{"compound": "orthorhombic Rh5NiAl6 intermetallic", "space_group": "Cmmm", "method": "SevenNet-l3i5 (machine-learned potential)", "remark": "without LO-TO splitting", "highest optical phonon frequency at Γ [cm-1]": 382}
{"compound": "tetragonal NiAg7 intermetallic", "space_group": "I4/mmm", "method": "r2SCAN", "B_0 [GPa]": 113}
{"compound": "tetragonal sodium zinc tin selenide (Na2ZnSnSe4)", "space_group": "I-42m", "method": "evGW0@r2SCAN", "theoretical minimum direct energy gap [eV]": 3.230}
{"compound": "Pb4SSe2Te", "space_group": "C2/m", "system": "+1.5% biaxial strain in the (001) plane, other dimensions held", "method": "HSE06", "theoretical minimum direct energy gap [eV]": 0.898}